| compound | case | method | work function [eV] |
|---|---|---|---|
| TaS2 | Bi_Ta in a sheet, biaxially strained in plane by +4%, doped at 1 in 12 | GGA-PBEsol | 6.0 |